Computed values

Compound; Symmetry; Theory; Volume [Å³/atom]
TiCuAu; P6/mmm; EAM (force field); 16